First-principles data

When AlNi2Dy2 (No. 71) is calculated with r2SCAN, the unscreened plasma energy of free electrons is 3.95 eV, the least unscreened plasma energy over polarisations is 2.85 eV, the lowest plasmon is 14.53 eV, the plasmonic quality −ε1/ε2 at 633 nm is 0.08, the sunlight absorbed by an opaque piece is 39 % and the daylight through a 10 nm film is 25 %.